{"formula": "Sc12Fe6Bi", "sg": "Im-3", "xc": "r²SCAN", "magnetic polarization J [T]": 0.22, "P(E_F) [%]": -26}
{"formula": "CaNi(SeO4)2", "sg": "R-3", "xc": "r2SCAN+U", "magnetic polarization J [T]": 0.16}
{"formula": "K3CeF8", "sg": "Pm-3m, cubic", "xc": "r²SCAN", "magnetic polarization J [T]": 0.055, "P(E_F) [%]": -100}
{"formula": "CsEu2F8", "sg": "Cmmm, orthorhombic", "xc": "r²SCAN", "magnetic polarization J [T]": 0.72, "P(E_F) [%]": 100}
{"formula": "FePd15Sn4", "sg": "P4/mmm, tetragonal", "xc": "r²SCAN", "magnetic polarization J [T]": 0.18, "P(E_F) [%]": -19}
{"formula": "PbPu(BO3)2", "sg": "R-3, rhombohedral", "xc": "r²SCAN", "magnetic polarization J [T]": 0.35}
{"formula": "CaCuNpSe3", "sg": "Cmcm, orthorhombic", "xc": "r²SCAN", "magnetic polarization J [T]": 0.32}
{"formula": "Ba6Ag3Zn", "sg": "P2_1/m, monoclinic", "xc": "r²SCAN", "magnetic polarization J [T]": 0.007, "P(E_F) [%]": -19}